Simulation summary

At the phonons alone in r2SCAN, at 300 K level, TmOs2 (P63/mmc) shows an electron λ_mfp (300 K, r2SCAN) of 1.6 nm.